Computed values

| compound | case | theory | d_av(As–O_carboxyl) [Å] | average As–O(oxo) bond length [Å] | average As–OH bond length [Å] | H-bond count with outer waters (solute as donor) | no. of H-bonds accepted from outer H₂O |
|---|---|---|---|---|---|---|---|
| [AsO2(C3H2O4)(OH)]²⁻ dianion in the aqueous phase | tetrahedral, singlet, ligand bound by 1 carboxyl O; ligand, in any protonation state: malonate | B3LYP-D4/C-PCM with 12 explicit outer waters | 1.834 | 1.659 | 1.736 | 0.00 | 9 |